Computed values

orthorhombic WSi$_{3}$C$_{4}$ (space group Amm2), (001) plane strained biaxially by -1.5%; MGGAC; density of states within about 0.2 eV of the Fermi level 0.217 states/eV per atom
tetragonal TiRuNiAl (space group P4mm); r2SCAN; density of states within about 0.2 eV of the Fermi level 0.333 states/eV per atom; mean Fermi velocity 4.090 10⁵ m/s
Heusler InAu2Ce; LDA (remark: doubtful: the average over energy may be far from the value at the Fermi level itself, and can even change the other way); density of states within about 0.2 eV of the Fermi level 1.647 states/eV per atom
orthorhombic Ba (space group Cmcm); PBEsol; density of states within about 0.2 eV of the Fermi level 1.418 states/eV per atom; mean Fermi velocity 2.980 10⁵ m/s